DFT results

compound & space group & method & remark & magnetic moment per atom [μ_B/atom] \\
\hline
neodymium yttrium nitride (NdYN$_2$) & Pna2$_1$ & r²SCAN & 4f moments left out & 0.00 \\
LiTl$_{11}$Sr$_{12}$Br$_{24}$Cl$_{12}$ & Cm & r2SCAN+rVV10 & - & 0.00 \\
intermetallic KYPt$_4$ & P6/mmm & r²SCAN & - & 0.00 \\
Mg16SnTe18 & P3 & r2SCAN+rVV10 & - & 0.00 \\
NiAs-type PtSb & P63/mmc & r²SCAN & - & 0.00 \\
intermetallic Co$_2$Zn$_{11}$ & I-43m & r²SCAN & - & 0.11 \\
AgF6Mn & P-1 & HSE & the magnetic order is undecided & 0.25 \\
Cs$_2$La$_3$Y$_3$Ge$_5$Se$_7$ & P1 & r²SCAN & - & 0.00 \\